Calculated properties

ReWS4 [P-6m2]
functional: PBE+D3(BJ)
electronic DOS in a window of about ±0.2 eV centered on the Fermi energy: 0.598 states/eV per atom

tetragonal CdPbAs₂ [P4̄m2]
functional: DFT (LDA)
remark: doubtful
electronic DOS in a window of about ±0.2 eV centered on the Fermi energy: 0.191 states/eV per atom

rhombohedral K₄PtNi [R3̄m], +2% uniaxial strain along [1-100]
functional: DFT-PBEsol
remark: doubtful
electronic DOS in a window of about ±0.2 eV centered on the Fermi energy: 0.751 states/eV per atom
max. atomic spin moment ms: 0.000 μ_B

monoclinic Zr₂TiPtSi₄ [Pm]
functional: optB88-vdW
remark: doubtful: the average over energy may be far from the value at the Fermi level itself, and can even change the other way
electronic DOS in a window of about ±0.2 eV centered on the Fermi energy: 0.459 states/eV per atom

monoclinic Ta₃NbC₄ [C2/m]
functional: DFT-PBEsol
electronic DOS in a window of about ±0.2 eV centered on the Fermi energy: 0.334 states/eV per atom

MoTiN2 [P-6m2]
functional: r2SCAN+SOC
electronic DOS in a window of about ±0.2 eV centered on the Fermi energy: 0.559 states/eV per atom
avg. Fermi velocity vF: 2.409 10⁵ m/s

tetragonal WGeSi [I4mm], at 6 GPa
functional: DFT (LDA)
electronic DOS in a window of about ±0.2 eV centered on the Fermi energy: 0.146 states/eV per atom

trigonal Re₂Cr [P3̄m1], +2.4% biaxial strain in the (10-10) plane, other dimensions held
functional: DFT (r2SCAN)
electronic DOS in a window of about ±0.2 eV centered on the Fermi energy: 1.042 states/eV per atom

orthorhombic SnSi₃C₂Ge₂ [Pmm2], -0.75% uniaxial strain along [010]
functional: TPSS
electronic DOS in a window of about ±0.2 eV centered on the Fermi energy: 0.225 states/eV per atom

CsCl-type cobalt monoaluminide
functional: LAK
electronic DOS in a window of about ±0.2 eV centered on the Fermi energy: 0.342 states/eV per atom
avg. Fermi velocity vF: 3.340 10⁵ m/s

orthorhombic TaTi₃Si₄ [Pmmm]
functional: DFT-PBEsol
electronic DOS in a window of about ±0.2 eV centered on the Fermi energy: 0.550 states/eV per atom

AlSb [P4/mmm]
functional: DFT-PBE
remark: doubtful
electronic DOS in a window of about ±0.2 eV centered on the Fermi energy: 0.453 states/eV per atom

tetragonal CrFeHgZn [P4mm], at 2 GPa
functional: MS2
remark: not the ground state
electronic DOS in a window of about ±0.2 eV centered on the Fermi energy: 0.568 states/eV per atom
avg. Fermi velocity vF: 3.314 10⁵ m/s
electron spin polarization in an energy window around EF: -48.45 %
max. atomic spin moment ms: 3.241 μ_B

orthorhombic PbSi₃C₂Ge₂ [Pmm2]
functional: DFT-PBEsol
electronic DOS in a window of about ±0.2 eV centered on the Fermi energy: 0.190 states/eV per atom

tetragonal CoNi₆Cu [P4/mmm]
functional: DFT-PBEsol
electronic DOS in a window of about ±0.2 eV centered on the Fermi energy: 1.171 states/eV per atom
electron spin polarization in an energy window around EF: -71.81 %
max. atomic spin moment ms: 1.828 μ_B

orthorhombic Mo₂NbGe₆ [C222]
functional: DFT (LDA)
electronic DOS in a window of about ±0.2 eV centered on the Fermi energy: 0.383 states/eV per atom